Simulation summary

| formula | space group | system | functional | average U value from linear response theory with r²SCAN [eV] | average metal–ligand intersite Hubbard V from linear response (r2SCAN) [eV] |
|---|---|---|---|---|---|
| manganese trifluoride | C2/c, No. 15 | element: Mn | r2SCAN+U+V | 6.23 | 1.54 |
| Tc2OBr2Cl4 | C2/m | element: Tc | r2SCAN+U+V | 4.05 | 0.53 |